First-principles data

formula; symmetry; system; theory; electronic density of states near the Fermi level (within about 0.2 eV) [states/eV per atom]
hexagonal PbCd2; No. 194; at 6 GPa; DFT (PBEsol); 0.400
hexagonal Nb2TaCN2; No. 187; -; DFT (PBE); 0.410